Calculated properties

compound  method  remark  computed E_g of the dielectric [eV]
amorphous Ti1O1.71N0.19 on InAs  dielectric-dependent PBE0  a learned potential made the glass; this method failed its lab check  3.911
a-Ti0.9Zr0.1O2/GaSb interface  dielectric-dependent PBE0  a learned potential made the glass; this method failed its lab check  4.836
amorphous Al1O1.29N0.14 on Si3Ge  dielectric-dependent PBE0  a learned potential made the glass; this method failed its lab check  6.480
a-Al0.9Mg0.1O0.88N0.38/GaN interface  dielectric-dependent PBE0  a learned potential made the glass  5.503
a-GeO2/single-layer WS2 interface  dielectric-dependent PBE0  a learned potential made the glass; this method failed its lab check  6.645
a-Si0.5Zr0.5O1.45N0.36/InAs interface  dielectric-dependent PBE0  a learned potential made the glass; this method failed its lab check  5.755
amorphous Mg0.9Y0.1O1.05 on GaN  dielectric-dependent PBE0  a learned potential made the glass  5.677
a-Y0.6La0.4O1.5/4H-SiC interface  dielectric-dependent PBE0  a learned potential made the glass  5.336
a-Si0.9B0.1O1.95/3C-SiC interface  dielectric-dependent PBE0  a learned potential made the glass; this method failed its lab check  10.020
amorphous Si1O1.22N0.52 on 4H-SiC  dielectric-dependent PBE0  a learned potential made the glass  6.576
amorphous Zr0.6La0.4O1.8 on Si  dielectric-dependent PBE0  a learned potential made the glass; this method failed its lab check  5.531
a-Y0.6Dy0.4O1.5/4H-SiC interface  dielectric-dependent PBE0  a learned potential made the glass; 4f levels left out  5.497
a-Nb2Zr2O9/GaN interface  dielectric-dependent PBE0  a learned potential made the glass  5.342
a-Hf0.9La0.1O1.67N0.19/3C-SiC interface  dielectric-dependent PBE0  a learned potential made the glass; this method failed its lab check  5.104
a-Al0.8Zr0.2O1.37N0.15/GaN interface  dielectric-dependent PBE0  a learned potential made the glass  6.147
a-Ta0.8Dy0.2O1.97N0.22/4H-SiC interface  dielectric-dependent PBE0  a learned potential made the glass; 4f levels left out  4.934
a-Zr0.8Al0.2O1.16N0.5/GaN interface  dielectric-dependent PBE0  a learned potential made the glass  4.027
amorphous Hf0.9Al0.1O1.95 on Si  dielectric-dependent PBE0  a learned potential made the glass; this method failed its lab check  6.067
a-Ta0.8Y0.2O2.3/single-layer WS2 interface  dielectric-dependent PBE0  a learned potential made the glass; this method failed its lab check  5.570
a-Al0.6Hf0.4O1.7/SiGe interface  dielectric-dependent PBE0  a learned potential made the glass; this method failed its lab check  6.812
a-AlPO4/SiGe3 interface  dielectric-dependent PBE0  a learned potential made the glass; this method failed its lab check  9.065
amorphous Hf0.7Y0.3O1.13N0.48 on monolayer WSe2  dielectric-dependent PBE0  a learned potential made the glass; this method failed its lab check  4.226
a-MgO/single-layer WSe2 interface  dielectric-dependent PBE0  a learned potential made the glass; this method failed its lab check  5.660
a-Ga0.9Ti0.1O1.13N0.28/GaAs interface  dielectric-dependent PBE0  a learned potential made the glass; this method failed its lab check  3.961
amorphous La0.9Sc0.1O1.5 on GaN  dielectric-dependent PBE0  a learned potential made the glass  4.991
a-B0.9Al0.1O1.5/Ge interface  dielectric-dependent PBE0  a learned potential made the glass; this method failed its lab check  10.032
a-LuYO3/4H-SiC interface  dielectric-dependent PBE0  a learned potential made the glass  5.662
amorphous Ti0.8Tb0.2O1.38N0.35 on 4H-SiC  dielectric-dependent PBE0  a learned potential made the glass; 4f levels left out  3.610
amorphous Nb0.7Si0.3O2.35 on 4H-SiC  dielectric-dependent PBE0  a learned potential made the glass  5.714
amorphous Si0.9Mg0.1O1.9 on GaSb  dielectric-dependent PBE0  a learned potential made the glass; this method failed its lab check  8.868
a-Zr0.6Ti0.4O2/single-layer MoS2 interface  dielectric-dependent PBE0  a learned potential made the glass; this method failed its lab check  4.991
amorphous Dy0.7Hf0.3O1.65 on 4H-SiC  dielectric-dependent PBE0  a learned potential made the glass; 4f levels left out  5.870